{"compound": "OH-terminated α-cristobalite SiO₂(101) bearing 4.9 single Si–OH groups per square nanometer", "system": "O atom (in C4H10AlO3; bonded to O and C) of the adsorbed product of the step O-AlEt2* + O3 → O-AlEt(OOOEt)* (earlier: AlEt3 monomer binds at O-H and loses Et as C2H6), coverage 0.61 per nm²", "method": "PBEsol ΔSCF on r2SCAN+rVV10 geometries", "remark": "its lab check passed, but had no case like this; the product may have lower forms", "E_B(O 1s) (adsorbate-free surface E_vac = 0, calibrated to one experimental line) [eV]": 538.78, "O 1s core-level shift with respect to the substrate line [eV]": 0.84}
{"compound": "hydroxylated monoclinic HfO2(-111), with 2.3 terminal OH and 2.3 bridging OH per nm²", "system": "surface O atom (bonded to 3 Hf, and to Sn of the adsorbate; 1.3 Å below the adsorbate-free surface's top heavy atom) beside the adsorbed product of the step O-Sn(NMe2)3* + H2O → O-Sn(NMe2)2(OH)* + HNMe2 (earlier: Sn(NMe2)4 binds at O-H and loses NMe2 as HNMe2), coverage 0.76 per nm²", "method": "HSE06 ΔSCF on r2SCAN+rVV10 geometries", "remark": "its lab check passed, but had no case like this; the product may have lower forms", "E_B(O 1s) (adsorbate-free surface E_vac = 0, calibrated to one experimental line) [eV]": 535.14, "O 1s core-level shift with respect to the substrate line [eV]": -0.05}
{"compound": "(OH + H)/Ge(100)-(2×1) (one pair per dimer, all OH on one side of the row)", "system": "surface O atom (bonded to H, and to Si of the adsorbate; accepting an H bond from O; 0.4 Å above the adsorbate-free surface's top heavy atom) beside reacted Si2H6 (split into H3OSi (with OH from the slab, on Ge) and H4Si (with no bond to the surface)), coverage 0.78 per nm²", "method": "PBEsol ΔSCF on r2SCAN+rVV10 geometries", "remark": "its lab check passed, but had no case like this; other products may be lower", "E_B(O 1s) (adsorbate-free surface E_vac = 0, calibrated to one experimental line) [eV]": 537.28}
{"compound": "hydroxylated wurtzite ZnO(10-10), with 3.0 terminal OH, 3.0 bridging OH and 3.0 H2O per nm²", "system": "surface O atom (bonded to H and Zn, and to Al of the adsorbate; donating an H bond to O; level with the adsorbate-free surface's top heavy atom) beside the adsorbed product of the step O-H* + AlMe3 → O-AlMe2* + CH4, coverage 0.75 per nm²", "method": "r2SCAN ΔSCF on r2SCAN+rVV10 geometries", "remark": "its lab check passed, but had no case like this; the product may have lower forms", "E_B(O 1s) (adsorbate-free surface E_vac = 0, calibrated to one experimental line) [eV]": 536.12, "O 1s core-level shift with respect to the substrate line [eV]": 1.17, "O 1s XPS shift due to initial-state effects, measured from the substrate's own peak [eV]": -0.15, "final-state contribution to the O 1s core-level shift relative to the substrate peak [eV]": 1.32}
{"compound": "hydroxylated monoclinic ZrO2(-111), with 4.5 bridging OH per nm²", "system": "surface O atom (bonded to 3 Zr, and to Si of the adsorbate; 0.9 Å below the adsorbate-free surface's top heavy atom) beside intact adsorbed SiF4, coverage 0.75 per nm²", "method": "HSE06 ΔSCF on r2SCAN+rVV10 geometries", "remark": "its lab check passed, but had no case like this; a bond of the surface opens", "E_B(O 1s) (adsorbate-free surface E_vac = 0, calibrated to one experimental line) [eV]": 535.25, "O 1s core-level shift with respect to the substrate line [eV]": 0.62}
{"compound": "bare hexagonal La2O3(0001)", "system": "surface O atom (bonded to 4 La; 0.6 Å below the adsorbate-free surface's top heavy atom) beside intact adsorbed pyridine, coverage 0.83 per nm²", "method": "HSE06 ΔSCF on r2SCAN+rVV10 geometries", "remark": "its lab check passed, but had no case like this; a little less sure, as it converged slowly", "E_B(O 1s) (adsorbate-free surface E_vac = 0, calibrated to one experimental line) [eV]": 532.94}
{"compound": "hydroxylated (001) face of anatase-phase TiO₂ bearing 4.7 terminal OH groups per square nanometer", "system": "surface O atom (bonded to Ti, and to Ti of the adsorbate; accepting an H bond from O; 0.1 Å above the adsorbate-free surface's top heavy atom) beside the adsorbed product of the step O-Ti(NMe2)3* + O3 → O-Ti(NMe2)2(NMeCH2-OOOH)* (earlier: Ti(NMe2)4 binds at O-H and loses NMe2 as HNMe2), coverage 0.78 per nm²", "method": "PBEsol ΔSCF on r2SCAN+rVV10 geometries", "remark": "its lab check passed, but had no case like this; the real surface's full reconstruction is left out; the product may have lower forms", "E_B(O 1s) (adsorbate-free surface E_vac = 0, calibrated to one experimental line) [eV]": 535.68, "O 1s core-level shift with respect to the substrate line [eV]": 0.00}
{"compound": "chlorinated α-phase Al₂O₃(0001) bearing 5.1 terminal chlorine (Cl) and 5.1 bridging OH groups per nm²", "system": "surface O atom (bonded to 3 Al, and to Si of the adsorbate; 2.7 Å below the adsorbate-free surface's top heavy atom; one of 3 alike) beside the adsorbed product of the step O-H* + SiH3(NiPr2) → O-SiH3* + HNiPr2, coverage 0.73 per nm²", "method": "HSE06 ΔSCF on r2SCAN+rVV10 geometries", "remark": "its lab check passed, but had no case like this; the product may have lower forms", "E_B(O 1s) (adsorbate-free surface E_vac = 0, calibrated to one experimental line) [eV]": 538.67, "O 1s core-level shift with respect to the substrate line [eV]": 0.60}
{"compound": "TaN(100) (cubic, clean, distorted)", "system": "O atom (bonded to H, and to Ta of the surface) of intact adsorbed OH, coverage 0.65 per nm²", "method": "r2SCAN ΔSCF on r2SCAN+rVV10 geometries", "remark": "its lab check passed, but had no case like this; the thin slab distorts; the surface is metastable, as it has a lower form; the slab is probably too thin, so it may be 0.4 eV off", "BE(O 1s) relative to the Fermi edge with single-line experimental calibration [eV]": 531.43}
{"compound": "AlN(10-10), with one OH on each top Al and one H on each top N", "system": "surface O atom (bonded to Al, and to Si of the adsorbate; level with the adsorbate-free surface's top heavy atom) beside the adsorbed product of the step O-H* + SiH3(NiPr2) → O-SiH3* + HNiPr2, coverage 1.08 per nm²", "method": "r2SCAN ΔSCF on r2SCAN+rVV10 geometries", "remark": "its lab check passed, but had no case like this; the surface is metastable, as it has a lower form; the product may have lower forms", "E_B(O 1s) (adsorbate-free surface E_vac = 0, calibrated to one experimental line) [eV]": 536.08}
{"compound": "Ir(111)-(2×2)-O (θ = 1/4, fcc sites)", "system": "O atom (bonded to C, and to Ir of the surface) of intact adsorbed EtCOOH, coverage 0.98 per nm²", "method": "PBEsol ΔSCF on r2SCAN+rVV10 geometries", "remark": "its lab check passed, but had no case like this; at best metastable, as a reacted form is lower", "BE(O 1s) relative to the Fermi edge with single-line experimental calibration [eV]": 532.09}
{"compound": "metal-insulator-metal stack of monoclinic (010) HfO₂ with (001) TiN electrodes and an additional oxygen dose of 3.7 × 10¹⁴ atoms/cm²", "system": "O atom (bonded to 1 Si at 1.69 Å and 3 Hf at 2.22 to 2.46 Å; bonded to the added Si; 4.3 Å into the monoclinic HfO2(010) from the electrode's outer plane) at Si on Hf's site (3.6 Å into the monoclinic HfO2(010) from the electrode's outer plane) in a stack", "method": "PBEsol ΔSCF on r2SCAN geometries", "remark": "atoms' shifts narrowly missed their lab check; one small model of the interface; includes a wider rearrangement of the stack; the oxide's binding energies are probably too high", "O 1s XPS peak position in binding energy (E_F = 0, calibrated to one measured peak) [eV]": 532.09}